DFT results

- ordered CrIn0.5Ga0.5O4 (space group Imm2), with the lattice vectors of Mo2InGaO8: DFT-HSE06 total magnetic moment per atom 0.2 μB/atom
- TiFeO3 (space group Amm2): DFT-r2SCAN total magnetic moment per atom 0.8 μB/atom
- RuAu3 (space group P-6m2): AM05 total magnetic moment per atom 0.2 μB/atom
- vanadium disulfide (space group R-3m), with the lattice vectors of TaS2: TM total magnetic moment per atom 0.3 μB/atom
- manganese diphosphide (space group P6/mmm): MN15-L (remark: not the ground state) total magnetic moment per atom 0.0 μB/atom
- YOsH6 (space group R-3m): DFT (LDA) total magnetic moment per atom 0.0 μB/atom
- OsHCl6 (space group C2/m), at 2 gigapascals: B1WC total magnetic moment per atom 0.0 μB/atom
- EuCuGe3 (space group I4mm): vdW-DF2 total magnetic moment per atom 1.4 μB/atom
- FeAuF6 (space group R-3), with the lattice vectors of RuAuF6: DFT-r2SCAN total magnetic moment per atom 0.4 μB/atom
- NbRhCo4 (space group F-43m): MS1 total magnetic moment per atom 1.1 μB/atom
- MgNiPtZn (space group F-43m), on the lattice of MgIrPtZn: DFT-PBEsol total magnetic moment per atom 0.0 μB/atom
- Ta2NbTiS8 (space group Pmm2): r²SCAN+SOC total magnetic moment per atom 0.1 μB/atom